MgCdZn4Se2Te4 (C222) (+1.2% shear, axes [100] and [010]) was studied in HSE06, where its computed band gap equals 2.1 eV.
Within rev-vdW-DF2, orthorhombic LaTaO4 is found to have a computed band gap of 3.4 eV.
CaCu (Cmcm) was studied in HSE06, where its computed band gap equals 0.0 eV.
Within HISS+SOC, Sn3Si5GeC3 (Cm) (+3% biaxial strain in the (001) plane, other dimensions held) is found to have a computed band gap of 0.4 eV.
Within HSE06, Ag2CuTaTe4 (P-42m) is found to have a computed band gap of 1.9 eV.
Within r2SCAN, ordered Sr0.5Ca0.5S (R-3m) ((10-10)-plane biaxial strain: +3%, cell clamped out of plane) is found to have a computed band gap of 2.9 eV.
Within HISS+SOC, Ag2Au2SnPbO4 (C2) is found to have a computed band gap of 1.8 eV.
Within r2SCAN, Ta2W2CN3 (P3m1) is found to have a computed band gap of 0.0 eV.